Calculated properties

solid Ni(C9H21Si2)2 (C9H21Si2 has SMILES C[Si](C)(C)C=C[CH-][Si](C)(C)C), molecular crystal, sp. gr. P21/c, Z_prim = 4, one ordered configuration of the disordered crystal by PBE0-D4//rev-vdW-DF2 (remark: the same calculation in rev-vdW-DF2 missed its lab check on differences between like compounds) -> ΔE_sub (static, no vibrations) 111.0 kJ/mol, estimated sublimation enthalpy ΔH_sub at 298 K (static ΔE_sub − 2RT) 106.0 kJ/mol, D4 London dispersion contribution to the sublimation energy (no vibrations) 131.2 kJ/mol
solid-phase Mn(C11H12N)(CO)3, molecular solid, space group: P-1, formula units per primitive cell: 2 by r2SCAN+rVV10//rev-vdW-DF2 (remark: the same calculation in rev-vdW-DF2 missed its lab check on differences between like compounds) -> ΔE_sub (static, no vibrations) 123.3 kJ/mol, Δ_subH at 298 K 118.2 kJ/mol
solid Co(C12H28NSi2)2 (C12H28NSi2 has SMILES CC(C)(C)C(=C[Si](C)(C)C)[N-][Si](C)(C)C), molecular crystal, space group C2/c, 2 formula units per primitive cell by r2SCAN-D4//rev-vdW-DF2 (remark: the same calculation in rev-vdW-DF2 missed its lab check on differences between like compounds) -> ΔE_sub (static, no vibrations) 126.1 kJ/mol, estimated sublimation enthalpy ΔH_sub at 298 K (static ΔE_sub − 2RT) 121.2 kJ/mol, D4 London dispersion contribution to the sublimation energy (no vibrations) 97.9 kJ/mol
solid Fe(C7H7O2)2 (C7H7O2 has SMILES COC([O-])=C1C=CC=C1), molecular crystal, space group C2/c, 4 formula units per primitive cell by r2SCAN-D4//rev-vdW-DF2 (remark: the same calculation in rev-vdW-DF2 missed its lab check on differences between like compounds) -> ΔE_sub (static, no vibrations) 116.7 kJ/mol, estimated sublimation enthalpy ΔH_sub at 298 K (static ΔE_sub − 2RT) 111.7 kJ/mol, D4 London dispersion contribution to the sublimation energy (no vibrations) 64.1 kJ/mol
sublimation Ti2(iPr-amd)2Cl6(s) → Ti2(iPr-amd)2Cl6(g), molecular solid, space group: P21/c, formula units per primitive cell: 2 by r2SCAN-D4//rev-vdW-DF2 (remark: the same calculation in rev-vdW-DF2 missed its lab check on differences between like compounds) -> ΔE_sub (static, no vibrations) 163.7 kJ/mol, Δ_subH at 298 K 160.6 kJ/mol, D4 London dispersion contribution to the sublimation energy (no vibrations) 95.5 kJ/mol
the sublimation 1/2 Ga2(CH2SiMe3)4(dmae)2(s) → GaC12H32NOSi2(g) (CH2SiMe3 has SMILES C[Si](C)(C)[CH2-]), molecular crystal, space group C2/c, 2 formula units per primitive cell, hypothetical packing copied from the In analogue by r2SCAN+rVV10//rev-vdW-DF2 (remark: the same calculation in rev-vdW-DF2 missed its lab check on differences between like compounds) -> ΔE_sub (static, no vibrations) 130.3 kJ/mol, estimated sublimation enthalpy ΔH_sub at 298 K (static ΔE_sub − 2RT) 125.4 kJ/mol
sublimation Zr2(C6H15NSi)2(NMe2)4(s) → Zr2(C6H15NSi)2(NMe2)4(g) (C6H15NSi has SMILES CC[Si]([N-2])(CC)CC), hypothetical molecular crystal built by substitution into the Ti analogue's structure, P21/c, 2 f.u. per primitive cell by r2SCAN+rVV10//rev-vdW-DF2 (remark: the same calculation in rev-vdW-DF2 missed its lab check on differences between like compounds) -> ΔE_sub (static, no vibrations) 149.8 kJ/mol, Δ_subH at 298 K 148.0 kJ/mol
sublimation Ti2(C7H17N2O)4O2(s) → Ti2(C7H17N2O)4O2(g) (C7H17N2O has SMILES CN(C)CC([O-])CN(C)C), molecular crystal, sp. gr. C2/c, Z_prim = 2, one ordered configuration of the disordered crystal by PBE0-D4//rev-vdW-DF2 (remark: the same calculation in rev-vdW-DF2 missed its lab check on differences between like compounds) -> ΔE_sub (static, no vibrations) 156.9 kJ/mol, estimated sublimation enthalpy ΔH_sub at 298 K (static ΔE_sub − 2RT) 152.0 kJ/mol, D4 London dispersion contribution to the sublimation energy (no vibrations) 177.4 kJ/mol